Simulation summary

[r2SCAN meta-GGA] Ti₇Mn₈In (Pm-3m): total magnetic moment per atom = 0.80 μB per atom
[r2SCAN meta-GGA] Sc₄InN₅ (I4/m): total magnetic moment per atom = 0.00 μB per atom
[r2SCAN meta-GGA] NiCu3 (Pm-3m): total magnetic moment per atom = 0.00 μB per atom
[r2SCAN meta-GGA] SrZr₂NbN₅ (P2₁/c): total magnetic moment per atom = 0.00 μB per atom
[r2SCAN meta-GGA] Zn₂Ti₃O₈ (P6₃mc): total magnetic moment per atom = 0.00 μB per atom
[r²SCAN+rVV10] CoScVS₄ (Imma): total magnetic moment per atom = 0.14 μB per atom
[r2SCAN meta-GGA] BaBe4O5 (C2): total magnetic moment per atom = 0.00 μB per atom
[HSE06 hybrid DFT] HZO (P-4m2): total magnetic moment per atom = 0.00 μB per atom
[r²SCAN+rVV10] Zr(HPO₄)F₂ (Pma2): total magnetic moment per atom = 0.00 μB per atom
[r2SCAN meta-GGA] Co₂Pd₃ (I4/mmm): total magnetic moment per atom = 1.03 μB per atom
[r²SCAN+rVV10] CuTiSbS₄ (P4₁22): total magnetic moment per atom = 0.00 μB per atom
[r2SCAN meta-GGA] Cu₂Ge₂O₅ (Pnma): total magnetic moment per atom = 0.00 μB per atom
[HSE06 hybrid DFT] aluminum vanadate (F-43m): total magnetic moment per atom = 0.00 μB per atom
[r²SCAN+U] SrCo₂GeO₆ (R-3c): total magnetic moment per atom = 0.00 μB per atom
[r2SCAN meta-GGA] Y₃B (Pmma) (remark: the magnetic order is undecided): total magnetic moment per atom = 0.36 μB per atom
[r2SCAN meta-GGA] BaSn2O5 (I-4m2): total magnetic moment per atom = 0.00 μB per atom
[r²SCAN+rVV10] HgIn₂Te₂ (P-3m1): total magnetic moment per atom = 0.00 μB per atom
[r2SCAN meta-GGA] LaCo (I4₁/amd): total magnetic moment per atom = 0.00 μB per atom
[r2SCAN meta-GGA] GeTaN₃ (Pmn2₁): total magnetic moment per atom = 0.00 μB per atom
[r2SCAN meta-GGA] Zn₂PN₃ (Imm2): total magnetic moment per atom = 0.00 μB per atom
[r2SCAN meta-GGA] MgB₂C₄ (C2/c): total magnetic moment per atom = 0.00 μB per atom
[r2SCAN meta-GGA] Nb₃Mn (Pm-3n): total magnetic moment per atom = 0.48 μB per atom
[r²SCAN+U] ScB₃O₆ (P6₃/mmc): total magnetic moment per atom = 0.00 μB per atom
[r²SCAN+rVV10] Mg3SbP (Ibca): total magnetic moment per atom = 0.00 μB per atom
[r2SCAN meta-GGA] CrRuAl3 (P4/nmm): total magnetic moment per atom = 0.00 μB per atom
[HSE06 hybrid DFT] BiScIrO₆ (R3): total magnetic moment per atom = 0.00 μB per atom
[r²SCAN+U] NiBF₆ (P-1) (remark: the magnetic order is undecided): total magnetic moment per atom = 0.12 μB per atom
[r2SCAN meta-GGA] Mg₂NBr (R-3m): total magnetic moment per atom = 0.00 μB per atom
[r2SCAN meta-GGA] CuZn₃O₃ (P3m1): total magnetic moment per atom = 0.00 μB per atom
[r²SCAN+U] CrRh3O6 (Pc): total magnetic moment per atom = 0.00 μB per atom
[r²SCAN+rVV10] LaScC₂ (P4₂/mmc): total magnetic moment per atom = 0.00 μB per atom
[r2SCAN meta-GGA] germanium nitride (P2₁/m): total magnetic moment per atom = 0.00 μB per atom